Calculated properties

## Pb2IrO6 [Pnnm]
r²SCAN results
bulk modulus K: 86 GPa

## TiSc4N5 [I4/m]
r²SCAN results
net magnetization: 0.00 Bohr magnetons per atom

## CoSc3(021) [Cmcm], no spin
r²SCAN results
electron work function: 2.86 eV

## CuNi2 [I4/mmm]
r²SCAN results
net magnetization: 0.00 Bohr magnetons per atom

## GaHf(100) [Pbcm]
RPBE results
DFT-RPBE adsorption energy E_ad of molecularly adsorbed CO2: -1.23 eV

## Cu4LaSr [Pmmm]
r²SCAN results
formation energy from the elements: -0.10 eV per atom

## WSn3O6(001) [C2/c]
r2SCAN+U results
E_surf: 0.14 J m-2

## SnIn2ZnSb4 [I-4]
r2SCAN+rVV10 results
net magnetization: 0.00 Bohr magnetons per atom

## Ti4N(110) [Cmmm]
r2SCAN+rVV10 results
electron work function: 3.97 eV

## Pb3TlPd2(001) [Fmm2]
r²SCAN results
E_surf: 0.49 J m-2

## Be8GeSi8Sb15 [C2]
HSEsol results
calculated electronic band gap: 0.00 eV

## Sn6Ag3Li17(0001) [P31m]
r2SCAN+rVV10 results
E_surf: 0.55 J m-2

## zinc-blende gallium arsenide [F-43m], point defect Zr_{Ga}
the study of a defect in HSE06 (with r2SCAN's lattice and size correction) results
deepest defect level from the nearest band edge (HSE06): 0.23 eV
Zr donor level below the conduction band minimum (HSE06): 0.23 eV

## WGeAs [C2/m]
the RPA on formation and cohesion (on r2SCAN's orbitals) results
ΔE_f^RPA: -0.05 eV per atom
atomisation energy per atom within the random phase approximation (RPA): 5.09 eV per atom

## FeMo4Ta5(001) [P4/mmm], slab: large
learned potential, on a structure that it relaxed and DFT didn't results
E_ads(H) from an ML potential on its own relaxed geometry without DFT relaxation: -0.71 eV
OH adsorption energy from a machine learning potential (structure relaxed with that potential, not DFT): -1.536 eV
E_ads(H) − E_ads(OH) (ML potential energies and geometry, not DFT-relaxed): 0.82 eV

## RbHf5Te8 [C2/m], (20-1) surface
r²SCAN results
electron work function: 2.89 eV

## Cu2Ni [P-3m1]
r²SCAN results
ρ_calc: 9.31 g/cm3
energy relative to the most stable decomposition products: 21 meV atom⁻¹
energy of cohesion: 4.13 eV per atom
DOS at E_F: 0.47 per eV per atom

## Sc8WIn23 [P4/mmm]
r²SCAN results
average volume per atom: 22.2 Å^3/atom

## Ag2SnTe3 [Cc], (111) surface
r2SCAN+rVV10 results
E_surf: 0.40 J m-2

## Al3Pd5(101) [I4/mmm]
r²SCAN results
E_surf: 1.57 J m-2

## ZrHfC2 [P4/mmm], Mg as a dilute alloying solute
r²SCAN results
solution energy of Mg relative to its pure element: 2.50 eV
enthalpy of dissolution per Mg atom at saturation: 2.50 eV
Mg impurity relaxation volume Ω_rel: 0.3 Å³

## RuMoV2 [Fm-3m]
r²SCAN results
ρ_calc: 9.02 g/cm3
energy relative to the most stable decomposition products: -25 meV atom⁻¹
energy of cohesion: 5.63 eV per atom
DOS at E_F: 0.34 per eV per atom

## LiGa2AsSe2 [I-4m2], (001) surface
r2SCAN+rVV10 results
ionization potential: 4.07 eV

## IrHf2N2 [I4/mmm]
r²SCAN results
ρ_calc: 15.55 g/cm3
energy relative to the most stable decomposition products: 47 meV atom⁻¹
energy of cohesion: 7.45 eV per atom
DOS at E_F: 0.29 per eV per atom

## W7Ba8N24S [P1]
HSE results
net magnetization: 0.00 Bohr magnetons per atom

## YHf4N6 [C2/m]
r²SCAN results
formation energy from the elements: -1.84 eV per atom

## Zn4TeSe3 [R3m], point defect I_{Te}
a hydrogen-like model (on r2SCAN+rVV10's band mass) results
remark: a hydrogen-like estimate
E_C − E_D (HSE06): 0.02 eV
deepest defect level from the nearest band edge (HSE06): 0.02 eV

## GeSb4S7 [P-3m1], (10-13) surface
the study of adsorption in HSE06+D4 (starting from r2SCAN+D4's structures) results
adsorption energy E_ads of CO calculated using HSE06 with the D4 dispersion correction: -0.22 eV

## BiSbTe [Pnma]
r2SCAN+rVV10 results
rigidity modulus: 18 GPa
elastic modulus (E): 45 GPa

## W7Ta [P4/mmm], point defect O_{i}
BEEF-vdW results
interstitial oxygen binding energy: 0.05 eV
relaxation volume of one O interstitial: 7.6 Å³
ΔM_tot of the cell on adding one O atom: 0.00 μ_B

## ZnCd2Hg2Te5 [I-4m2]
r²SCAN results
ρ_calc: 6.51 g/cm3
energy relative to the most stable decomposition products: 11 meV atom⁻¹
energy of cohesion: 2.00 eV per atom

## AlFe7(001) [I4/mmm]
r²SCAN results
adsorption energy E_ads of N at the r2SCAN level: -1.37 eV